First-principles data

We ran r2SCAN on TlY<sub>2</sub>BiO<sub>7</sub> (space group P-1, no. 2) (element: O, face: (1 -1 2)) and found that its E<sub>f</sub>(V_O) at the surface is 0.85 eV.
When K<sub>2</sub>PbZnO<sub>4</sub> (space group P2/c, no. 13) (element: O) is calculated with r2SCAN, the E<sub>f</sub>(V_O) at the surface is 1.44 eV.
When Sr<sub>2</sub>Bi<sub>3</sub>FeO<sub>12</sub> (space group C2/m, no. 12) is calculated with r2SCAN, the E<sub>f</sub>(V_O) at the surface is 0.17 eV.
When Bi<sub>2</sub>Te<sub>3</sub>O<sub>12</sub> (space group P-3m1, no. 164) (element: O) is calculated with r2SCAN, the E<sub>f</sub>(V_O) at the surface is 2.17 eV.
When BeV<sub>2</sub>O<sub>6</sub> (space group P-1, no. 2) (element: O) is calculated with r²SCAN+U, the E<sub>f</sub>(V_O) at the surface is 4.60 eV.
We ran r²SCAN+U on Ni9O14 (space group P-1) and found that its E<sub>f</sub>(V_O) at the surface is 0.19 eV.
When LiGeVO<sub>4</sub> (space group Imma, no. 74) (element: O, face: (0 0 1)) is calculated with r²SCAN+U, the E<sub>f</sub>(V_O) at the surface is 3.27 eV.
We ran r²SCAN+U on vanadium(V) oxide (V<sub>2</sub>O<sub>5</sub>) (space group P4/nmm, no. 129) and found that its E<sub>f</sub>(V_O) at the surface is 2.00 eV.
We ran r2SCAN on Pb<sub>2</sub>HfO<sub>6</sub> (space group Pbcn, no. 60) (element: O) and found that its E<sub>f</sub>(V_O) at the surface is -0.30 eV.
When lithium bismuthate (LiBiO<sub>3</sub>) (space group Pnna, no. 52) (element: O) is calculated with r2SCAN, the E<sub>f</sub>(V_O) at the surface is -0.41 eV.
When MgV<sub>3</sub>O<sub>8</sub> (space group P2<sub>1</sub>/c, no. 14) is calculated with r²SCAN+U, the E<sub>f</sub>(V_O) at the surface is 3.41 eV.
When Ba8Bi4Sc3GaO24 (space group Pm-3m) (element: O) is calculated with r2SCAN, the E<sub>f</sub>(V_O) at the surface is 0.71 eV.
When Ba<sub>4</sub>Au<sub>2</sub>Sc<sub>2</sub>HfO<sub>8</sub> (space group I4/mmm, no. 139) (element: O) is calculated with r2SCAN, the E<sub>f</sub>(V_O) at the surface is 6.73 eV.
We ran r2SCAN on Ba<sub>2</sub>SrMoO<sub>6</sub> (space group P2<sub>1</sub>/c, no. 14) and found that its E<sub>f</sub>(V_O) at the surface is 4.17 eV.
We ran r2SCAN on Mg<sub>2</sub>Ni<sub>3</sub>O<sub>6</sub> (space group C2/m, no. 12) (element: O) and found that its E<sub>f</sub>(V_O) at the surface is 2.58 eV.
When Ni<sub>3</sub>GeV<sub>4</sub>O<sub>16</sub> (space group P-1, no. 2) (element: O, face: (1 -1 3)) is calculated with r²SCAN+U, the E<sub>f</sub>(V_O) at the surface is -0.28 eV.